[RPBE//r2SCAN+rVV10] Si(111) surface, reconstructed (2×2) with adatoms and rest atoms and initially bare, after adsorbing 7.8 HCl per square nanometre, removal of one surface atom as SiCl2(g), 1.53 nm² cell (remark: not checked against measurements; a rebuilt layer, which a real surface needn't reach; an upper bound): removal energy (at the easiest site found, with any ligands taken from the surface) = 0.40 eV